DFT results

crystal & system & theory & shortest Cl–Mo distance between the molecule and the surface (Cl in the molecule, Mo in the surface) [Å] & smallest adsorbate–substrate Mo–Mo separation [Å] & h(Mo) of the precursor above the uppermost heavy atom of the unperturbed layer [Å] & net QTAIM (Bader) charge of the adsorbed species [e] \\
\hline
bare Mo(110) & MoCl5 adsorbed on a full inhibitor layer of 1,3-dimethylimidazol-2-ylidene (bound by IMe → C5H7N2* + ½ H2; 2.6 per nm²), less one molecule per cell,, 1.54 nm² cell & r2SCAN+rVV10 & 2.48 & 2.60 & -1.2 & -2.19 \\